First-principles data

r²SCAN predicts that a Mo-for-Bi substitution (site 2 of 4) in Bi2Se (#164) (with 4.17% molybdenum) (remark: doubtful) has a near-Fermi-level density of states (DOS, window half-width ≈ 0.4 eV) of 0.455 states/eV per atom. GGA-PBEsol predicts that a Mo-for-Ta substitution (site 1 of 2) in YScTa2O8 (#3) (1/4 substitution) has a cell spin magnetic moment of 1 μ_B and a highest spin magnetic moment among all atomic sites of 0.757 μ_B. WC predicts that Ga4Sb3As (P-43m) has a near-Fermi-level density of states (DOS, window half-width ≈ 0.4 eV) of 0.039 states/eV per atom and an energy relative to the composition-weighted average of GaSb and GaAs in their F-43m forms of 19.40 meV per atom. GGA-PBEsol gives the marcasite-type NiSb2(010) surface (9.6 Å thick film) (remark: doubtful: it includes the strain energy of another functional's geometry) a surface energy of 0.91 J/m^2.